DFT results

Calculations on Rb2PdBr2ClI (Amm2) with DFT (PBEsol) yield a shear modulus (Hill average) of 6.49 GPa, a Young's modulus (Hill average) of 16.30 GPa, a highest zone-centre vibration of the computed cell of 283.7 cm⁻¹, an energy of mixing from Rb2PdCl3I and Rb2PdBr3I in the Amm2 structure of 0.887 meV/atom, a Poisson's ratio (Hill average) of 0.255 and a longitudinal speed of sound in a polycrystal of 2.261 km/s. Calculations on Pt3Cu (Cmmm) with DFT (PBEsol) yield a density of states within about 0.4 eV of the Fermi level of 0.958 states/eV per atom. Calculations on a neutral F vacancy (site 1 of 2) in Li2PbF6 (R3) (36-atom cell) with r²SCAN+rVV10 yield a calculated widest gap near the Fermi level of 3.005 eV and a calculated gap between filled and empty levels of 0.836 eV. With DD-RSH-CAM, we obtain for Cu3AgZn2Si2S8 (C2) a calculated band gap of 3.55 eV. With HSE06 hybrid DFT, we obtain for a neutral tin vacancy in Zr2Ni2Sn (P42/mnm) (simulation box of 40 atoms) a density of states within about 0.4 eV of the Fermi level of 0.455 states/eV per atom. With r²SCAN+SOC, we obtain for a neutral antimony-on-palladium antisite (site 2 of 3) in Pd5Cu2Sb (Fmmm) (32-atom cell, chemical potentials of the pure elements) (remark: doubtful: it includes the strain energy of another functional's geometry) a formation energy of 0.54 eV. Calculations on Zn3In2Se6 (R3) with DFT (PBEsol) yield a lattice constant a of 6.928 Å, a lattice constant c of 19.77 Å, a density of 5.454 g/cm³, a mean distance to the nearest neighbour of 2.464 Å and a mean distance from In to its 4 nearest neighbours of 2.595 Å. Calculations on ThAu2Si2 (I4/mmm) with HSE06 hybrid DFT yield a calculated band gap of 0.00 eV. Calculations on a neutral In-on-Zn antisite (site 3 of 3) in Zn12In (C2/m) (26-atom cell) with r2SCAN meta-GGA yield a density of states within about 0.4 eV of the Fermi level of 0.291 states/eV per atom. Calculations on neutral interstitial krypton in CsPdO6I (P312) (27-atom cell, chemical potentials of the pure elements) with r2SCAN meta-GGA yield a formation energy of 1.01 eV. Calculations on a neutral Al vacancy (12-fold site) in TaNbCo3Al3 (P4mm) (32-atom cell, from the pure elements) with r2SCAN meta-GGA yield a formation energy of 2.35 eV. Calculations on Ti substituting for W in TaW2 (I4/mmm) (1 in 18) with HSE06 hybrid DFT yield a substitution energy of 0.61 eV. With DFT (PBEsol), we obtain for the (11-20) surface of BaPt (P63/mmc) (12.5 Å film) a work function of 2.55 eV. Calculations on Ta4VNi (Amm2) with DFT (PBEsol) yield a calculated band gap of 0.00 eV. With HISS, we obtain for Ta2RuNiSi2 (R3m) a calculated widest gap near the Fermi level of 1.405 eV and a calculated gap between filled and empty levels of 1.405 eV. With DFT (PBEsol), we obtain for Co5Pd (P-3m1) a formation energy of 0.09 eV/atom. Calculations on Hf5Te4 (I4/m) with HSE06 hybrid DFT yield a density of states within about 0.4 eV of the Fermi level of 0.434 states/eV per atom. With r²SCAN+D3(BJ), we obtain for the (110) surface of Rb2KRhF6 (Fm-3m) (12.6 Å film) an electron affinity of 2.39 eV. Experiment gives GaN (P63mc) a band gap of 3.4 eV (wurtzite, at Γ). With r²SCAN0, we obtain for wurtzite GaN (P63mc) a calculated band gap of 4.15 eV. Calculations on a (001)-oriented lacunar spinel V4GeSe8 surface (10.0-Å-thick slab) with HISS yield a net magnetic moment of 0.61 μB/atom. Experimentally, AgAlO2 (β, cristobalite type) has a band gap of 2.83 eV. With r²SCAN0, we obtain for 2H delafossite AgAlO2 a calculated widest gap near the Fermi level of 3.925 eV and a calculated gap between filled and empty levels of 3.925 eV. Calculations on ScAlO3 perovskite (Pnma) with DD-RSH-CAM yield a calculated widest gap near the Fermi level of 8.503 eV and a calculated gap between filled and empty levels of 8.503 eV. With HSE06 hybrid DFT, we obtain for a (001)-oriented LaIrIn2 surface (Cmcm) (8.1-Å-thick slab) (remark: doubtful: it includes the strain energy of another functional's geometry) a surface energy of 1.18 J/m2. Calculations on CaMg2Bi2 (Fmmm) with PBEsol+D3 yield a calculated band gap of 0.00 eV.